Computed values

- single gold atom adsorbed on a suspended TiS3 monolayer: HSE06 highest stable charge 1 e, lowest stable charge 0.00 e
- Al3InAs4 in P-43m, Nb dopant on an In site, an ordered alloy: r2SCAN with HSE06 band edges (remark: a charge may not be stable) highest stable charge 2 e
- rhombohedral Bi2Se3, B at an interstitial site: DD-RSH-CAM (remark: a lower state may be missing; a further charge may be stable; this method missed its lab check) highest stable charge 3 e, lowest stable charge 0.00 e
- InAl3P4 in P-43m, Li on Al's site, an ordered alloy: HSE06 (remark: a charge may not be stable) highest stable charge 4 e
- rhombohedral perovskite AlLaO3, N dopant on an O site: r2SCAN with HSE06 band edges (remark: a further charge may be stable; this method missed its lab check) highest stable charge 3 e, lowest stable charge -1 e
- alpha-As2Te3 in C2/m, Ca dopant on an As site, on the 4i site with 3 Te neighbours at a mean 2.67 Å: HSE06 (remark: a charge may not be stable; a further charge may be stable; this method missed its lab check) highest stable charge 1 e, lowest stable charge -1 e
- Al8SbAs7 in F-43m, Au dopant on an Al site, an ordered alloy, on the 16e site with 3 As + 1 Sb neighbours at a mean 2.49 Å: r2SCAN with HSE06 band edges (remark: a further charge may be stable) highest stable charge 0.00 e
- 2H-MoSe2, I dopant on a Se site: r2SCAN+rVV10 with HSE06 band edges (remark: this method missed its lab check) highest stable charge 1 e
- ZnMgO2 in Pmc21, Au dopant on a Mg site, an ordered alloy: HSE06 highest stable charge 2 e, lowest stable charge -1 e
- B-Nb2O5 in C2/c, interstitial Ni: DD-RSH-CAM (remark: a further charge may be stable; a lower state may be missing; this method missed its lab check) highest stable charge 4 e, lowest stable charge 0.00 e
- wurtzite CdSe, K at an interstitial site: HSE06 (remark: a lower state may be missing; this method missed its lab check) highest stable charge 1 e, lowest stable charge 0.00 e
- stibnite Sb2S3 in Pnma, interstitial Zn: HSE06 (remark: a further charge may be stable; a lower state may be missing; this method missed its lab check) highest stable charge 2 e, lowest stable charge 0.00 e
- AlInP2 in P-4m2, Sr dopant on an Al site: DD-RSH-CAM (remark: a further charge may be stable; this method missed its lab check) highest stable charge 0.00 e, lowest stable charge -1 e
- AlGa3P4 in P-43m, Ti dopant on a Ga site, an ordered alloy: HSE06 (remark: this method missed its lab check) highest stable charge 1 e, lowest stable charge -1 e
- AlGaSb2 in P-4m2, Li dopant on a Ga site, an ordered alloy: r2SCAN+rVV10 with HSE06 band edges (remark: a further charge may be stable) highest stable charge 0.00 e, lowest stable charge -2 e
- ZrPbO3 in Pbam, H at an interstitial site: HSE06 (remark: a lower state may be missing; the carriers may be the host's own; a further charge may be stable) highest stable charge 1 e
- Mo-substitutional La in freestanding ML 2H-MoTe2: HSE06 highest stable charge 0.00 e, lowest stable charge -2 e
- GaAl3P4 in P-43m, W on Ga's site, an ordered alloy: DD-RSH-CAM highest stable charge 1 e, lowest stable charge -1 e
- rhombohedral Bi2Te3, N at an interstitial site: HSE06 (remark: a lower state may be missing; a charge may not be stable; a further charge may be stable; this method missed its lab check) highest stable charge 0.00 e
- HfSiO4 in I41/amd, Pt at an interstitial site: HSE06 (remark: a further charge may be stable; a lower state may be missing; this method missed its lab check) highest stable charge 4 e, lowest stable charge -4 e
- rhombohedral TiBaO3 in R3m, Zn at an interstitial site: DD-RSH-CAM (remark: a lower state may be missing; a further charge may be stable; this method missed its lab check) highest stable charge 2 e, lowest stable charge 0.00 e
- cubic ZnS, Mo at an interstitial site: r2SCAN with HSE06 band edges (remark: a lower state may be missing) highest stable charge 3 e, lowest stable charge 0.00 e
- rock-salt PbSe in Fm-3m, I on Se's site: DD-RSH-CAM (remark: a further charge may be stable; this method missed its lab check) highest stable charge 1 e, lowest stable charge 0.00 e